Computed values

[r2SCAN+D4] monoclinic Bi2Ge4Te5Se2 in Cm: net magnetization = 0.0 μ_B/atom
[DFT-r2SCAN] rhombohedral BaGe2B6 in R3m: calculated band gap Eg = 2.4 eV
[DFT-r2SCAN] PtSc6N4 in I4/mmm, (114) surface: γ_surf = 1.4 J/m²
[Boltzmann equation in r2SCAN] orthorhombic Zn2SiS2 in Imm2, temperature: 300: average lattice thermal conductivity at room temperature (r2SCAN) = 14.9 W/(m·K), average frequency-normalised phonon linewidth at room temperature (Boltzmann transport, r2SCAN) = 1.55 %, coherence fraction κC/(κP + κC) at room temperature from r2SCAN BTE calculations = 2.20 %
[r2SCANh] PdGa2Te4 in I4/m: net magnetization = 0.0 μ_B/atom
[DFT-r2SCAN] rhombohedral BaYb3O4 in R-3m: G = 71 GPa, Young's modulus of elasticity = 174 GPa
[DFT-HSE06] hexagonal K3GaO3 in P63/m: E_form = -1.5 eV atom⁻¹
[r2SCANh] orthorhombic Li2In2AlGe2As in Imm2: volume per atom = 21 A^3/atom
[r2SCAN+rVV10] triclinic LiMoOCl2F3 in P-1: net magnetization = 0.0 μ_B/atom
[Boltzmann equation in PET-MAD, on a structure that the potential relaxed and DFT didn't] monoclinic Ga5Sb4P in P21, temperature: 300: coherence fraction κC/κL at room temperature (MLIP, BTE) = 1.53 %, fraction of the scattering of heat-carrying phonons arising from four-phonon (4ph) processes at room temperature in a Boltzmann transport calculation with a machine learning interatomic potential (MLIP) = 8.6 %, Λ50 at room temperature (phonon BTE, MLIP) = 385.5 nm, BTE-calculated a-axis lattice thermal conductivity κL at room temperature using a machine learning potential (MLP) = 14.16 W/(m·K), lattice thermal conductivity along the b axis at room temperature from the Boltzmann transport equation with a machine-learning potential = 13.29 W/(m·K), c-axis lattice thermal conductivity at room temperature from the Boltzmann transport equation with a machine-learned potential = 14.09 W/(m·K)
[linear response in r2SCAN] V3BN in Cmcm, spin-orbit: if heavy: dimensionless e-ph coupling constant = 0.40
[DFT-r2SCAN] Sn3Ge in I-42d: ρ = 5.56 g/cm3, energy relative to competing phases = 24 meV per atom, total DOS at the Fermi energy = 0.01 per eV per atom